First-principles data

Compound; Symmetry; Theory; Resistivity times mean free path along worst axis [×10⁻¹⁶ Ω m²]
La2Au4SnBi; P-3m1; DFT (r2SCAN); 37.5
Ca2Ni3RuGe4; P-4m2; DFT (r2SCAN); 27.9